Calculated properties

crystal; symmetry; system; theory; remark; result
hydroxylated α-Al2O3(0001), with 15.3 bridging OH per nm²; -; band of the O-H stretch of hydrogen-bonded OH bonded to two Al and Hf (2 modes per cell) at the reacting site after the step O-H* + HfBr4 → O-HfBr3* + HBr, 1.4 nm² cell; rev-vdW-DF2; "such values missed their lab check in r2SCAN+rVV10; the product may have lower forms"; intensity-weighted centroid of the harmonic frequencies 3196 1/cm
isolated Al adatom at the A-type step (square microfacet) of Au(111); -; -; RPBE; "the same calculation in r2SCAN+rVV10 missed its lab check on metal adatoms; a lower site may have been missed; the adatom is metastable, as it's lower once it enters or rearranges the surface"; step-foot adsorption energy, E_ads = E(slab+atom) − E(slab) − E(atom) -3.824 eV
aqueous cleavage of the Ge-O bond of GeH(GeH3)2-OH (a cluster model of germanium) by water; -; 3 further explicit waters, in pure water, associative path; ωB97M-V/SMD//B3LYP-D4; this method missed its lab check; "electronic energy ΔE of the prereaction complex referenced to the free reactants -37.6 kJ mol⁻¹; ΔEel(separated reactants → TS1, Ge–O formation + 2 H transfers) 59.6 kJ mol⁻¹; electronic energy of INT (adduct) relative to infinitely separated reactants 59.2 kJ mol⁻¹; TS2 electronic energy referenced to the free reactants (Ge-O bond-breaking step involving 2 H transfers) 60.0 kJ mol⁻¹; electronic energy of the post-reaction complex with respect to the separated reactants -37.3 kJ mol⁻¹"
splitting of surface-bound SiCl2N(CH3)2 into surface-bound SiClN(CH3)2 and one chlorine adatom on the molybdenum/silicon-terminated (110) face of tetragonal MoSi2; -; -; harmonic transition-state theory on optB88-vdW//rev-vdW-DF2; "the same calculation in rev-vdW-DF2 missed its lab check on barriers; no saddle was found on the path"; "log10(k1/s⁻¹), forward step, T = 200 °C 13.0; log10(k1/s⁻¹), forward step, T = 300 °C 13.1; log10(k1/s⁻¹), forward step, T = 400 °C 13.1; base-10 logarithm of the per-site reverse rate constant in s⁻¹ at 300 °C and unit coverages 10.3"
α-cristobalite SiO2(101) with 2.4 OSiMe3 and 2.4 OH per nm²; -; "C atom (in C5H10O2; bonded to 3 H and C; one of 3 alike) of reacted tBuCOOH (turned into C6H13O2 (with CH3 from the slab, on Si)), coverage 0.61 per nm²"; HSE06 ΔSCF on r2SCAN+rVV10 geometries; "not checked against measurements; one of several forms of this termination; other products may be lower"; core-level C 1s binding-energy shift (relative to C bonded to 3 H and C in gaseous tBuCOOH, a mean over 3 such atoms) -0.77 eV
AlH(iPr-amd) adsorbed on Al-terminated Ni2Al3(10-11); -; iPr-amd: N,N'-diisopropylacetamidinate; r2SCAN+rVV10//rev-vdW-DF2; the same calculation in rev-vdW-DF2 missed its lab check; formation energy taking Al(s), CH4(g), NH3(g) and H2(g) as the reference states 4.86 eV
amorphous In-Ga-Zn oxide (In:Ga:Zn = 10:1:1); -; "O atom (bonded to 2 In and 1 Ga; 2.63 Å from the defect) at an O vacancy with one H 2.3 Å away (charge -1; as H on metal; the missing O was bonded to 3 In; the metals nearest to the vacant site are In at 1.5 Å, In at 1.9 Å, In at 2.3 Å, In at 3.1 Å and In at 3.5 Å)"; r²SCAN; "not checked against measurements; a learned potential made the glass; it may ionize in a larger cell; metals trap two of the electrons, and in HSE06 such forms are almost never as stable as charge +1; without the cell's charged background, about 0.2 eV higher per unit of positive charge; with the core hole its sign may differ"; "ΔEB(O 1s, initial state) with respect to the pristine-film O average -0.31 eV; ΔEB(O 1s, initial state) with respect to the same site in the defect-free cell -0.35 eV"
MoN; Pnma; Ar trapped at a vacancy of Mo; PBEsol on rescaled r2SCAN geometries; "not checked against measurements; the small cell strains the interstitial, raising its energy"; "base-10 logarithm of the number of vacancies per host atom needed to bind half of the argon atoms at 100 °C -74.3; base-10 logarithm of the number of vacancies per host atom needed to bind half of the argon atoms at 400 °C -41.2; base-10 logarithm of the number of vacancies per host atom needed to bind half of the argon atoms at 800 °C -25.8"
Ge(111) with a monolayer of H (one on each outermost Ge atom); -; etch step (*Ge)GeH2Cl + HF(g) + H2O(g) → *GeH + GeH2ClF(g) + H2O(g) (HF breaking the last Ge-Ge back bond, with H2O as the proton's relay), 1.25 nm² cell; HSE06-D3(BJ)//r2SCAN+rVV10; its k-points omit Γ, so the gap may be too wide; "calculated E_gap (thin slab, incl. surface states, before reaction) 1.82 eV; slab HOMO energy vs. vacuum before the reaction step -5.11 eV; lowest unoccupied level of the slab relative to the vacuum level before reaction -3.29 eV; calculated post-step slab gap (thin slab, incl. surface states, free of gaseous products) 1.82 eV; top of the slab's occupied states relative to vacuum at the end of the step, with any evolved gas removed -4.87 eV; lowest unoccupied orbital energy ε_LUMO of the slab relative to E_vac (post-step, any volatile product removed) -3.05 eV"
a-Al2O3/a-InGaZnO4 stack; -; "O atom (bonded to 1 H at 1.00 Å and 3 Ga at 1.95 to 2.12 Å; bonded to the added H; 4.1 Å into the amorphous InGaZnO4 from the interface) at N on O's site with added H (charge +6; 3.7 Å into the amorphous InGaZnO4 from the interface) in a stack"; PBEsol ΔSCF on HSE06 geometries; "atoms' shifts narrowly missed their lab check; one small model of the interface; includes a wider rearrangement of the stack; an unsure alignment; atoms move off their sites"; "O 1s BE shift vs. the same atom without the defect 2.66 eV; contribution of initial-state effects to the oxygen 1s XPS shift compared with the same atom without the defect 2.25 eV; final-state (screening) contribution to the O 1s binding energy shift relative to the same atom in the defect-free structure 0.41 eV"
Ru(0001)-(1×1)-H with H in all fcc hollows; -; "surface Ru atom (bonded to 3 H and 9 Ru, and to N of the adsorbate; 0.1 Å above the adsorbate-free surface's top heavy atom) beside intact adsorbed MeNH2, coverage 0.99 per nm²"; r2SCAN on r2SCAN+rVV10 geometries; -; "ground-state q_Bader(Ru) 0.29 e; net Bader charge of the core-ionized ruthenium atom, core-hole charge included -0.02 e"
Ti(N(CH3)2)3Cp adsorbed on Si-terminated C54-TiSi2(111) precovered with 13.2 H per nm²; -; 1.82 nm² cell; optB88-vdW//rev-vdW-DF2; "the same calculation in rev-vdW-DF2 missed its lab check on clean surfaces; the search may have missed a lower arrangement of the layer; may include a further rebuilding of the surface"; formation energy relative to gas-phase Ti(N(CH3)2)3Cp -0.94 eV
zincblende AsGa; -; vacancy–copper complex (V_As–Cu_Ga), charge +1, atom: Ga with 3 As at 2.39 to 2.40 Å, 3.0 Å from the defect; r²SCAN; -; "Ga Bader charge q (ground state) 0.62 e; Bader charge difference Δq of Ga (defective minus pristine crystal) -0.05 e"
exchange reaction GaF3(g) + SiCl(CH3)3(g) → GaClF2(g) + SiF(CH3)3(g); -; -; CCSD(T)//ωB97X-D3(BJ); "not checked against measurements; its basis overbinds saddles with such heavy atoms, so the barrier is probably too low"; activation enthalpy ΔH‡ at 298 K for the singlet pathway from isolated reactants -29.4 kJ mol⁻¹
Ta/Pt(111) (single adatom); -; unreacted with the surface; RPBE; the same calculation in r2SCAN+rVV10 missed its lab check; adatom adsorption energy vs. free atom, sign chosen so that positive means bound 7.46 eV
4H-SiC; P63mc; Mg on Si's site next to Si on C's site, on the quasi-cubic site of C and the quasi-cubic site of Si, net spin 0 μB at charge 0 and 1 μB at charge -1; r²SCAN; -; "generalised configuration coordinate offset ΔQ between the 0 and -1 charge states 1.08 amu^½ Å; largest shift in atomic position between the relaxed 0 and -1 charge states 0.14 angstrom"
a-In–Ga–Zn–O with cation ratio In:Ga:Zn = 1:1:4; -; "Ga atom (neighbours O at 1.83, 1.84 and 1.86 Å; H at 1.65 Å; nearest metal Zn at 3.08 Å; 1.65 Å from the defect) at an O vacancy holding one H (charge +1; as H on metal; the missing O was bonded to 1 Ga and 2 Zn; nearest metals Ga at 1.8 Å, Zn at 2.1 Å, Zn at 2.8 Å, Zn at 3.2 Å and Zn at 3.3 Å)"; HSE06 on r2SCAN geometries; "such values missed their lab check; a learned potential made the glass"; "⁷¹Ga quadrupole coupling constant (C_Q) -5.9 MHz; quadrupole asymmetry parameter η 0.36"
bare θ-TaN(0001), ending in Ta; -; ordered monolayer of the amine C12H27N (R-NH2 → RNH2*, R = dodecyl), 3.84 molecules per nm², 2 per cell; rev-vdW-DF2; -; "total number of gauche linkages in the tails 0 per cell; avg. no. of bonds to substrate 1 per molecule; average distance from the adsorbate's N to the surface Ta atoms it is bonded to 2.33 angstrom"
the reaction Ni(PF3)4* → Ni(PF3)3* + PF3* on Al/Ni-terminated NiAl(110) precovered with 1.8 PF3 per nm²; -; 1.64 nm² cell; optB88-vdW//rev-vdW-DF2; the same calculation in rev-vdW-DF2 missed its lab check on clean surfaces' barriers; "energy barrier for the surface reaction from the adsorbed initial state 1.16 eV; apparent activation energy relative to the gas-phase reactant 0.34 eV; transition-state energy relative to that on the clean surface, both referenced to the gas phase -0.23 eV"
polar o-ZrO2 with 6.25% of the cations replaced by Lu and 1.56% of the O sites left vacant as compensation; -; clamped to the polar phase's (001) plane at 0% biaxial strain, in its own lowest orientation, one quasi-random Zr30Lu2O63 cell; PBEsol; not checked against measurements; "shortest edge length of the pseudo-cubic unit cell 5.061 angstrom; length of the middle pseudocubic axis 5.094 angstrom; longest pseudocubic lattice parameter 5.261 angstrom"
a-In–Ga–Zn–O with cation ratio In:Ga:Zn = 2:1:2; -; Zn atom (bonded to 5 O at 1.95 to 2.09 Å), defect-free, quenched sample 5; r2SCAN with semicore states; "such values missed their lab check; a learned potential made the glass"; ⁶⁷Zn quadrupole coupling constant (C_Q) -6.1 MHz
Si0.5Ge0.5(100)-(2×1), with one Cl on each dimer atom; -; "etch step (*Ge)(*Si)GeCl2 + Cl(g) → (*Ge)GeCl3 + *Si• (Cl• breaking the Ge-Si back bond, from the Ge side; once the site has reacted with 1 Cl2), at a site where one Ge atom starts bonded to Cl at 2.18, Cl at 2.27, Si at 2.44, Ge at 2.53 Å, 1.22 nm² cell"; HSE06-D3(BJ)//r2SCAN+rVV10; "not checked against measurements; includes the strain of a crowded layer; one random arrangement of the alloy; the path was followed in a higher electronic state; without the halogen atom's spin-orbit coupling"; ΔE_rxn (separated reactants → product) -2.17 eV
gas-phase homolytic dissociation of TiCl4(py) into TiCl3(py) and an Cl atom; -; py: pyridine; ωB97M-V//ωB97X-D3(BJ); not checked against measurements; 0 K bond dissociation energy 2.80 eV
bare (110)-oriented Mo; -; "band of the antisymmetric Mo-N stretch of N bonded to C and three Mo (the higher in wavenumber of 2 such; one mode per cell) at the reacting site after the step NMe2* → NMe* + CH3* (earlier: NMe2 is adsorbed alone), 1.1 nm² cell"; rev-vdW-DF2; "such values missed their lab check in r2SCAN+rVV10; the product may have lower forms"; harmonic normal-mode frequency 389 1/cm
an O vacancy near the interface of orthorhombic Hf0.5Zr0.5O2(100) on amorphous Al2O3; -; 0.1 Å into the amorphous Al2O3 from interface 2, at a site bonded to 2 Al + 1 Hf + 1 Zr; HSE06; "one site in one model; shallow levels aren't counted; a lower structure may be missing; a broken-symmetry spin state"; "stable charge state (EF at VBM of orthorhombic Hf0.5Zr0.5O2) 2 e; most stable charge state for EF at the conduction band minimum of orthorhombic Hf0.5Zr0.5O2 -2 e"
Ta(110) (clean surface); -; ordered monolayer of the amine C4H11N (R-NH2 → RNH2*, R = butyl); rev-vdW-DF2; "not checked against measurements; a small difference, which magnifies errors"; "energy change per molecule added on taking the packing density from 3.72 to 4.35 per nm² (negative if energy is released) -1.2 eV; energy change per molecule added on taking the packing density from 4.35 to 5.21 per nm² (negative if energy is released) -0.7 eV"
excess carbon atom in a-W36Si14N50; -; in one cell, at the most stable site, with nearby atoms Si 1.83, W 2.09, W 2.15, W 2.31 Å away, without zero-point energy; PBEsol on rescaled r2SCAN geometries; "not checked against measurements; the glass itself settled at a site, which makes this unsure; a most stable site has a host atom moved to another place, and a lower one may have been missed; a learned potential made the glass"; solution energy per atom at the lowest-energy site, referenced to diamond 0.01 eV
AlH(CH3)Cl adsorbate on Al/Cu-terminated θ-phase CuAl2(101); -; -; rev-vdW-DF2; this method missed its lab check on binding energies; "harmonic-oscillator adsorption free energy at 10 Pa, 200 °C -0.12 eV; harmonic-oscillator adsorption free energy at 10 Pa, 300 °C 0.14 eV; harmonic-oscillator adsorption free energy at 10 Pa, 400 °C 0.41 eV"
gas-phase oxygen transfer Ru(cymene) + N2O → RuO(cymene) + N2; -; cymene: p-cymene; ωB97M-V//ωB97X-D3(BJ) (ωB97X-V for some structures); "this method missed its lab check on activation energies; a far lower saddle may exist"; relative enthalpy of the triplet transition state for step 1 of 2 at 298 K (separated reactants = 0) -16.4 kJ mol⁻¹
MgSe2Zn; P-4m2; manganese at an interstitial site, an ordered alloy, in the growth that favours it most, with chemical potentials relative to the elements of -0.38 eV for Mn; r2SCAN+rVV10 with HSE06 band edges; "a lower state may be missing; not checked against measurements"; "formation energy (charge +2, Fermi level at VBM) -1.78 eV; formation energy (charge +1, Fermi level at VBM) 0.15 eV; formation energy (charge 0, Fermi level at VBM) 3.08 eV; formation energy (charge -1, Fermi level at VBM) 6.11 eV; defect formation energy at mid-gap 1.16 eV"
diamond cubic Si; Fd-3m; Au on Si's site next to Sb on Si's site, charge 0, spin 1, about C3v symmetry, nucleus: Si with 4 Si at 2.35 to 2.37 Å, 3.83 Å from the atom with the most spin, mean of 6 alike; HSE06; the ground state is unsure; "net spin within the atom's Voronoi cell 0.041 electrons; local s-channel spin population (PAW-sphere projection) 0.002 electrons; atomic p spin population ρp (PAW sphere) 0.011 electrons; atomic d spin population ρd (PAW sphere) 0.004 electrons"
reaction MoCl* → Mo* + Cl* on Si-terminated Mo3Si(110) precovered with 5.9 O per nm²; -; 1.35 nm² cell; optB88-vdW//rev-vdW-DF2; "the same calculation in rev-vdW-DF2 missed its lab check on clean surfaces' barriers; the barrier may be too high, as the path starts above the reactants' lowest state; the layer rearranges into a higher form than its reference, and a lower one may exist"; "energy barrier for the surface reaction from the adsorbed initial state 1.12 eV; transition-state energy relative to that on the clean surface, both referenced to the gas phase -0.04 eV"